First-principles data

When interstitial O near the interface of monoclinic ZrO2(001) on amorphous SiO2 (2.4 Å into the monoclinic ZrO2 from interface 1, bonded to 1 O at charge +2, bonded to 1 Si + 1 Zr at charge -2) is calculated with HSE06 hybrid DFT (remark: one site in one model; the defect moves or rebonds away from this site; this method missed its lab check), the ε(0/-2) − E_VBM (monoclinic ZrO2) is 2.25 eV, the EC(m-ZrO2) − E(0/-2) is 2.96 eV, the (0/-2) charge transition level above the VBM of amorphous SiO2 is 2.78 eV and the separation between the amorphous SiO2 conduction-band edge and the 0/-2 trap level, EC − Et is 4.69 eV.